Simulation summary

At the r²SCAN level, Sn5Ge (No. 1) (remark: doubtful) shows a density of states N(E) averaged over approximately E_F ± 0.4 eV of 0.083 states/eV per atom.